First-principles data

We ran HSE06 ΔSCF on r2SCAN+rVV10 geometries on a C atom (in C11H13Hf; bonded to H, 2 C and Hf; one of 10 alike) of the adsorbed product of the step O-H* + HfCp2Me2 → O-Hf(C5H5)2Me* + CH4 on hydroxylated α-cristobalite SiO2(101) (single silanols, 4.9 OH/nm²) (adsorbed at an areal density of 0.61/nm²) (remark: not checked against measurements; the product may have lower forms) and found that its core-level C 1s binding-energy shift (relative to C bonded to H, 2 C and Hf in gaseous HfCp2Me2) is 0.02 eV. We ran r2SCAN ΔSCF on r2SCAN+rVV10 geometries on a C atom (bonded to 2 O, and to O and Hf of the surface) of intact adsorbed CO2 on clean m-HfO2(-111) (adsorbed at an areal density of 0.76/nm²) (remark: not checked against measurements; less sure, as electrons probably drifted into a level that the hole pulls down) and found that its C 1s binding energy shift relative to C bonded to 2 O in gas-phase CO2 is -2.82 eV and its final-state contribution to the C 1s core-level shift relative to C bonded to 2 O in gas-phase CO2 is -2.93 eV. When a C atom (bonded to H, 2 C and Ru; one of 5 alike) of intact adsorbed Ru(EtCp)2 on clean (0001) surface of ruthenium (adsorbed at an areal density of 0.99/nm²) is calculated with r2SCAN ΔSCF on r2SCAN+rVV10 geometries (remark: not checked against measurements; at best metastable, as a reacted form is lower; the hole is probably overscreened in this small cell; a charge-transfer final state, so the main line may lie higher), the EB(C 1s) + Φ(adsorbate-free surface) − EB(C 1s of C bonded to H, 2 C and Ru in gaseous Ru(EtCp)2, heavy neighbors at 1.43, 1.43 and 2.18 Å) is 0.46 eV and the final-state (screening) part of the C 1s shift (relative to C bonded to H, 2 C and Ru in gaseous Ru(EtCp)2, 1.43, 1.43 and 2.18 Å from its heavy neighbours, after adding the adsorbate-free surface's work function) is -1.61 eV. When a C atom (in C6H6N; bonded to N and 2 C) of the adsorbed product of the step OH* + aniline → NHPh* + H2O on hydroxylated α-Al2O3(0001) surface with 15.3 bridging OH groups per nm² (adsorbed at an areal density of 0.73/nm²) is calculated with r2SCAN ΔSCF on r2SCAN+rVV10 geometries (remark: not checked against measurements; the product may have lower forms), the shift in carbon 1s binding energy from that of carbon bonded to nitrogen and 2 carbon atoms in aniline vapour is -1.73 eV, the initial-state part of the C 1s shift (relative to C bonded to N and 2 C in gaseous aniline) is -0.58 eV and the final-state (screening) part of the C 1s shift (relative to C bonded to N and 2 C in gaseous aniline) is -1.15 eV. When a C atom (in a molecule with no bond to the surface; bonded to 3 H and C; one of 2 alike) of intact adsorbed iPrOH on OH- and H-passivated Si(100)-2×1 (one of each per dimer, OH lining one side of the row and H the other) (adsorbed at an areal density of 0.85/nm²) is calculated with HSE06 ΔSCF on r2SCAN+rVV10 geometries (remark: not checked against measurements), the core-level C 1s binding-energy shift (relative to C bonded to 3 H and C in gaseous iPrOH) is -1.36 eV.